First-principles data

Formula	Space group	Case	Functional	Result
Ta2C	P-3m1	interstitial Mg	r²SCAN	Bader charge on Mg 1.37 e; atomic magnetic moment of magnesium 0 μ_B; defect relaxation volume 17.8 Å3; minimum Mg-Ta distance 2.39 Å; minimum Mg-C distance 2.45 Å
VN	P-6m2	Mg migration by the interstitial mechanism	r²SCAN	Bader charge on Mg at the saddle point 1.60 e; Mg magnetic moment at the saddle point 0 μ_B; saddle-point relaxation volume 17.9 Å3; shortest Mg-N interatomic distance at the saddle point 1.82 Å; shortest Mg-V interatomic distance at the saddle point 2.05 Å
MgO	#225	hydrogen–gallium complex (H_i–Ga_Mg), charge -2, atom: Mg with 1 H at 1.78 Å and 6 O at 2.13 to 2.24 Å, 1.8 Å from the defect	r²SCAN	ground-state Bader charge of Mg 1.68 e; Δq_Bader(Mg) relative to the pristine bulk 0.01 e
baddeleyite-type HfO2	-	magnesium–magnesium complex (Mg_Hf–Mg_Hf), charge -2, atom: Mg with 6 O at 2.05 to 2.32 Å, part of the defect	r²SCAN	ground-state Bader charge of Mg 1.70 e